First-principles data

[DFT (r2SCAN)] orthorhombic MgCu3 (Pmmn, No. 59): E_form = -0.04 eV/atom
[DFT (PBEsol)] CaPbTe2 (P4/mmm), on the lattice of CaSnTe2 (remark: doubtful): calculated lowest direct band-gap energy E_dir = 0.903 eV
[HSE06+BSE] tetragonal zircon bismuth orthovanadate, +0.8% biaxial strain in the (100) plane: binding energy of the lowest Q = 0 exciton = 0.537 eV, excitation energy of the lowest-lying bright excitonic state = 3.405 eV, refractive index at 589 nm including excitonic effects = 2.446 [experimental value: unstrained BiVO4 (phase not stated): refractive index 2.45 (at 670 nm, mean index)]
[r2SCAN+rVV10] VMo2C2 (R-3m): E_form = -0.30 eV/atom
[HSE12] monoclinic Mo16AgAu (C2/m, No. 12), -1.6% uniaxial strain along [100]: calculated band gap = 0.00 eV
[EV93] orthorhombic RhAl5Ir3 (Imm2, No. 44): density of states within about 0.2 eV of the Fermi energy = 0.411 states/eV per atom
[DFT (PBEsol)] tetragonal Ag2CuAlTe4 (I-4, No. 82): E_form = -0.11 eV/atom
[DFT (r2SCAN)] Al7InAs8 (P-3m1): reflectance R at λ = 589 nm = 56.35 %, real refractive index (589 nm) = 4.923, extinction coefficient at 589 nm = 3.168, real refractive index (193 nm) = 1.077, extinction coefficient at 193 nm = 2.935
[PET-OMat-S (machine-learned potential)] Cs2NiBrCl5 (I4mm), +2.4% biaxial strain in the (001) plane, other dimensions held: energy relative to the unstrained structure = 2.438 meV per atom, mean biaxial stress (tension positive) = 0.467 GPa
[DFT (PBEsol)] PbSn2Se3 (P21/m): a-axis lattice constant = 7.173 angstrom, lattice parameter b = 4.115 angstrom, unit cell dimension c = 11.17 angstrom, crystal density = 7.022 g/cm³, average nearest-neighbor distance = 2.964 angstrom, β (conventional cell) = 102.2 degrees
[GAM] rhombohedral Mo2SnC (R3m, No. 160): E_form = 0.19 eV/atom
[hybrid DFT (HSE06)] orthorhombic sodium disulfide (NaS) (Cmce, No. 64), +2.25% shear strain between [100] and [010]: average electron effective mass = 0.62 mₑ